Calculated properties

Within r2SCAN, Re$_2$Rh$_2$Ir in R3m, #160 is found to have a bulk elastic modulus of 344 GPa.